compound  symmetry  theory  calculated lowest direct band-gap energy E<sub>dir</sub> [eV]
AgAlSiSe<sub>4</sub>  I-4  HSE12  3.606